Calculated properties

crystal & case & theory & remark & result \\
\hline
bond-breaking step that turns adsorbed CoCl₂ into adsorbed CoCl plus chlorine adatom on Co/Si-terminated CoSi₂(110) & - & RPBE//rev-vdW-DF2 & this method puts whole depositions too far uphill & reaction energy with each species adsorbed separately -0.76 eV \\
clean Mo(110) & reaction Mo(NtBu)2(NMe2)2 → Mo(NtBu)2(NMe2)* + NMe2* (Mo(NtBu)2(NMe2)2 = bis(tert-butylimido)bis(dimethylamido)molybdenum) at a full inhibitor layer of trimethoxy(propyl)silane (bound by Si(nPr)(OMe)3 → SiC5H13O2* + CH2O* + ½ H2; 2.0 per nm²), 1.54 nm² periodic slab model & r2SCAN+rVV10 & not checked against measurements; a product has no bond to the surface, and might desorb; the inhibitors move aside, over an unknown barrier & energy of the adsorbed products relative to the separated reactants 0.60 eV \\
reaction Mo(N(CH3)2)* + H* → Mo* + HN(CH3)2* on Si-terminated Mo3Si(110) & - & rev-vdW-DF2 & this method puts whole depositions too far uphill & reaction energy with each species adsorbed separately 0.24 eV \\
low-cristobalite SiO₂(101) with 4.9 F per nm² & etch step (*O)SiF3 + *Si-F → *O-*Si + SiF4(g) (SiF4 leaving, with a neighbour's F; once the site has reacted with 2 HF), in-plane supercell area: 1.63 nm2 & HSE06-D3(BJ)//r2SCAN+rVV10 & r2SCAN+rVV10 missed its lab check on desorption & reaction energy with the separated products as the final state 2.90 eV; reaction energy of the product desorption step 0.29 eV \\
CH₂CH(a) → CH₂(a) + CH(a), IrAl(110), Al/Ir termination & - & r2SCAN+rVV10//rev-vdW-DF2 & not checked against measurements & reaction energy with each species adsorbed separately 0.73 eV \\
clean Cu(111) & reaction Mo(MeCp)(CO)2(NO) → Mo(MeCp)(CO)(NO)* + CO* (Mo(MeCp)(CO)2(NO) = dicarbonyl(methylcyclopentadienyl)(nitrosyl)molybdenum), 0.88 nm² periodic slab model & rev-vdW-DF2//r2SCAN+rVV10 & not checked against measurements & energy of the adsorbed products relative to the separated reactants -1.26 eV \\
reaction Ru(CH3C(O)CHC(CH2)O)(acac)(CO)2* → Ru(acac)(CO)2* + CH3C(O)CHC(CH2)O* on Ru(10-15) & acac: acetylacetonate & r2SCAN+rVV10//rev-vdW-DF2 & this method puts whole depositions too far uphill & reaction energy with each species adsorbed separately -0.91 eV \\
CH₃NH₂* decomposition to CH₃NH* + H* on the Si termination of C49-TiSi₂(021) in the a < c < b cell setting & - & optB88-vdW//rev-vdW-DF2 & not checked against measurements & reaction energy with each species adsorbed separately -0.94 eV \\
a-Ta₂O₅ with a surface OH coverage of 4.7 per nm² & reaction C5H13O3Si* + H* → C5H14O3Si at a full inhibitor layer of trimethoxy(propyl)silane (bound by Si(nPr)(OMe)3 + H* → SiC5H13O2* + CH4O; 1.6 per nm²), 1.27 nm² periodic slab model & r2SCAN+rVV10 & this method missed its lab check on layers' densities and losses; one patch of a glass that a learned potential made; other bonds change too; the slab has a lower form & energy change of reaction, with the products still adsorbed 0.53 eV; overall reaction energy to the desorbed, non-interacting products 2.38 eV; byproduct desorption energy, E_des 1.84 eV \\
CCHCHCHCHO* → CCHCHCHCO* + H* on Rh(211) & - & rev-vdW-DF2 & not checked against measurements & reaction energy with each species adsorbed separately -0.29 eV \\
bare W(110) & reaction AlMe3 → AlMe2* + Me* (AlMe3 = trimethylaluminium) at a full inhibitor layer of (dimethylamino)trimethylsilane (bound by SiMe3(NMe2) → SiC5H14N* + ½ H2; 2.0 per nm²), 1.48 nm² cell & rev-vdW-DF2//r2SCAN+rVV10 & not checked against measurements & energy of the adsorbed products relative to the separated reactants -1.28 eV \\
otherwise clean Ge(001)-2×1 at ε∥ = +1.5% & reaction Cl* + H* → HCl(g) (recombinative desorption) at the two atoms of one dimer (Ge-Cl and Ge-H), 2.64 nm² simulation cell & r2SCAN+rVV10 & not checked against measurements & ΔE to the non-interacting products (reaction energy) 1.97 eV; reaction energy to the adsorbed products, before desorption 1.64 eV; E_des (product) 0.33 eV \\
reaction NH* + O* → OH* + N* on Ru/Si-terminated CsCl-type RuSi(110) & - & rev-vdW-DF2 & not checked against measurements & reaction energy with each species adsorbed separately 0.66 eV \\
B/P co-doped amorphous silica (3 B and 2 P per 14 Si, Si₂₈B₆P₄O₇₅ supercell) & reaction B-O + HCl → B-Cl + H-O of one molecule with one B-O bond, averaged over 3 representative bonds & r2SCAN on r2SCAN+rVV10 geometries & the same calculation in r2SCAN+rVV10 missed its lab check on reaction energies; the glass is a bond-switching model; at some sites the attacked bond doesn't fully break & reaction energy ΔE referenced to the isolated molecule and the bare glass, negative if favorable 0.73 eV \\
amorphous Si₃N₄ with NH₂ and NH surface densities of 4.3 and 4.3 nm⁻² & etch step (*N)3Si(NH2) + HCl(g) → (*N)2SiCl(NH2) + *NH (HCl breaking the Si-N back bond), reacting Si initially has N nearest neighbors at 1.72, 1.75, 1.77 and 1.77 Å and loses its bond to the one at 1.77 Å, 1.16 nm² cell & r2SCAN+rVV10 & not checked against measurements; its edge-sharing tetrahedra may be unusually reactive; one patch of a glass that a learned potential made; one site of one small amorphous model; the surface is metastable, as it has a lower form & product energy relative to the separated reactants -0.45 eV \\
elementary step SiBrCH₃* → CH₃* + SiBr* over the Si termination of hexagonal MoSi₂(10-11) & - & rev-vdW-DF2 & not checked against measurements & reaction energy with each species adsorbed separately -0.17 eV \\
disordered RuO₂ layer on Ru(0001), with 3.8 OH per nm² (a model of ruthenium's native oxide) & reaction O-H* + Hf(NMe2)4 → O-Hf(NMe2)3* + HNMe2 (Hf(NMe2)4 = tetrakis(dimethylamido)hafnium) at a full inhibitor layer of acetic acid (bound by AcOH + OH* → C2H3O2* + H2O; 3.8 per nm²), less one molecule per cell,, 1.57 nm² periodic slab model & optB88-vdW//r2SCAN+rVV10 & not checked against measurements; its electronic state is in doubt; one patch of a glass that a learned potential made; other bonds change too; the reference layer relaxed to a lower form & energy of the adsorbed products relative to the separated reactants -2.42 eV; overall reaction energy, separated reactants to separated products -2.59 eV \\
hydroxylated α-Al2O3(0001), with 15.3 bridging OH per nm² & reaction O-H* + O-Zr(C5H5)(NMe2)2* → (O)2Zr(C5H5)(NMe2)* + HNMe2 (later ligand exchange; following O-H* + ZrCp(NMe2)3 → O-Zr(C5H5)(NMe2)2* + HNMe2; the grafted Zr is bonded to one O and two OH of the surface), 1.37 nm² cell & ωB97M-V//r2SCAN+rVV10 & not checked against measurements & ΔE to the non-interacting products (reaction energy) 0.29 eV; reaction energy to separated products at the most favourable site found 0.07 eV; reaction energy to the adsorbed products, before desorption -0.28 eV; E_des (product) 0.57 eV \\
the reaction Mo(NH2)F* + H* → Mo(NH2)* + HF* on Mo/N-terminated β-Mo2N(001) & - & rev-vdW-DF2 & this method puts whole depositions too far uphill & reaction energy with each species adsorbed separately 2.21 eV \\
splitting of chemisorbed SiClF₂ into adsorbed SiF₂ and a chlorine adatom on Si-terminated NbSi₂(10-12) & - & RPBE//rev-vdW-DF2 & not checked against measurements & reaction energy with each species adsorbed separately -0.31 eV \\
reaction chain-C6* → 2 CCC* on Si-terminated MnP-type RhSi(011) (axes b < a < c) & chain-C6: a chain of bare carbon atoms & rev-vdW-DF2 & not checked against measurements & reaction energy with each species adsorbed separately 0.87 eV \\
SiFN(CH₃)₂* → N(CH₃)₂* + SiF* over the Si-terminated (011) facet of IrSi (b < a < c) & - & rev-vdW-DF2 & not checked against measurements & reaction energy with each species adsorbed separately 0.73 eV \\
2×1-reconstructed Si₀.₅Ge₀.₅(100) surface, one H per dimer atom & etch step (*Ge)2(*SiH)GeH + H(g) → (*Ge)(*SiH)GeH2 + *Ge• (H• breaking the Ge-Ge back bond), in-plane supercell area: 1.22 nm2 & HSE06-D3(BJ)//r2SCAN+rVV10 with a ωB97M-V cluster correction & not checked against measurements; one random arrangement of the alloy & reaction energy relative to the separated reactants -1.08 eV \\
phosphosilicate glass with one P to eight Si (modelled as Si32P4O74) & reaction P-O + NH3 → P-NH2 + H-O of one molecule with one P-O bond, lowest found in a search over such bonds & rev-vdW-DF2 on r2SCAN+rVV10 geometries & the same calculation in r2SCAN+rVV10 missed its lab check on reaction energies; the glass is a bond-switching model & reaction energy ΔE referenced to the isolated molecule and the bare glass, negative if favorable -0.40 eV \\
the reaction Si2H6* → SiH3SiH2* + H* on Ni/Si-terminated NiSi(111) & - & rev-vdW-DF2 & not checked against measurements & reaction energy with each species adsorbed separately -1.25 eV \\
amorphous TiO2 & reaction Ti-O + H2 → Ti-H + H-O of one molecule with one Ti-O bond, lowest found in a search over such bonds & rev-vdW-DF2 on r2SCAN+rVV10 geometries & the same calculation in r2SCAN+rVV10 missed its lab check on reaction energies; a learned potential made the glass; the search is unsure in glasses with a metal; reducing the cations instead may be far more favourable; the attacked bond doesn't fully break & reaction energy ΔE referenced to the isolated molecule and the bare glass, negative if favorable 0.50 eV \\
bare TiN(100) surface & reaction [C2H3O2]* + Mo(C6H6)2 → [C2H3O2]Mo(C6H6)* + C6H6 at a full inhibitor layer of acetic acid (bound by AcOH → C2H3O2* + ½ H2; 5.6 per nm²), 1.78 nm² periodic slab model & rev-vdW-DF2//r2SCAN+rVV10 & not checked against measurements; a structure isn't fully relaxed & energy of the adsorbed products relative to the separated reactants 1.70 eV; overall reaction energy, separated reactants to separated products 2.11 eV \\
bare GaN(10-10) & etch step *NH2 + *NH → *N + NH3(g) (NH3 forming from NH2 and a neighbouring NH; once the site has reacted with 3 HF), 0.99 nm² cell & HSE06-D3(BJ)//r2SCAN+rVV10 & not checked against measurements; the initial surface may have a lower form & reaction energy E_rxn with the separated products as the final state 4.51 eV; reaction energy (to the adsorbed products, before desorption) 2.58 eV \\
alpha-AlF₃ (01-12), 6-fold coordinated site & ligand transfer F* + Si(CH3)4 → CH3* + SiF(CH3)3, which hands CH3 to a top Al atom (originally bonded to 6 F), in-plane supercell area: 1.92 nm2 & rev-vdW-DF2//r2SCAN+rVV10 & not checked against measurements; the product has a lower form & overall reaction energy, separated reactants to separated products 1.71 eV; reaction energy of the product desorption step 1.33 eV \\
amorphous HfO2 with 6.7 OH per nm² & reaction O-H* + Hf(NMe2)4 → O-Hf(NMe2)3* + HNMe2 (Hf(NMe2)4 = tetrakis(dimethylamido)hafnium) at a full inhibitor layer of methanethiol (bound by MeSH + OH* → CH3S* + H2O; 3.3 per nm²), 1.19 nm² cell & optB88-vdW//r2SCAN+rVV10 & not checked against measurements; one patch of a glass that a learned potential made & energy of the adsorbed products relative to the separated reactants -1.85 eV; overall reaction energy, separated reactants to separated products -1.22 eV \\
splitting of chemisorbed CHC into adsorbed C2 and a hydrogen adatom on Al-terminated Al₃Ti(110) & - & r2SCAN+rVV10//rev-vdW-DF2 & not checked against measurements & reaction energy with each species adsorbed separately 0.54 eV \\
amorphous Si₄₄O₆₆ (SiOₓ, x = 1.5) & reaction Si-O + H2O → Si-OH + H-O of one molecule with one Si-O bond, for a single 1.64 Å bond selected for its low transition-state energy, attacked Si coordinated by 3 O and 1 Si, leaving O by 2 Si, Si–O–Si angle 141° & rev-vdW-DF2 on r2SCAN+rVV10 geometries & the same calculation in r2SCAN+rVV10 missed its lab check on reaction energies; the glass is a bond-switching model & reaction energy ΔE referenced to the isolated molecule and the bare glass, negative if favorable -0.09 eV \\